{"compound": "hexagonal GaN", "system": "(N_{i}–P_{N}) defect complex, charge 0, spin 1/2, about Cs symmetry, nucleus: N with 1 P at 1.61 Å and 3 Ga at 1.89 to 2.18 Å, part of the defect, 1.61 Å from the atom with the most spin", "method": "HSE06 hybrid DFT", "principal component of A(¹⁴N) with the smallest absolute value [MHz]": -2.52, "principal component of A(¹⁴N) with the second-largest magnitude [MHz]": -2.85, "largest-magnitude principal component of the nitrogen-14 hyperfine interaction [MHz]": 23.6, "core spin-polarisation contribution to the ¹⁴N Fermi contact term [MHz]": -8.60}
{"compound": "zinc-blende BN", "system": "(V_{N}–Be_{B}) defect complex, charge +1, spin 1/2, about C3v symmetry, nucleus: N with 4 B at 1.49 to 1.61 Å, 1.49 Å from the atom with the most spin, mean of 3 alike", "method": "HSE06 hybrid DFT", "principal component of A(¹⁴N) with the smallest absolute value [MHz]": -1.03, "principal component of A(¹⁴N) with the second-largest magnitude [MHz]": -1.20, "largest-magnitude principal component of the nitrogen-14 hyperfine interaction [MHz]": 2.38, "core spin-polarisation contribution to the ¹⁴N Fermi contact term [MHz]": -0.73}
{"compound": "wurtzite AlN", "system": "(Zn_{Al}–Hf_{Al}) defect complex, charge +1, spin 1/2, about Cs symmetry, nucleus: N with 3 Al at 1.90 Å and 1 Zn at 2.19 Å, with the most spin", "method": "HSE06 hybrid DFT", "principal component of A(¹⁴N) with the smallest absolute value [MHz]": -12.4, "principal component of A(¹⁴N) with the second-largest magnitude [MHz]": -12.4, "largest-magnitude principal component of the nitrogen-14 hyperfine interaction [MHz]": 75.2, "core spin-polarisation contribution to the ¹⁴N Fermi contact term [MHz]": -29.1}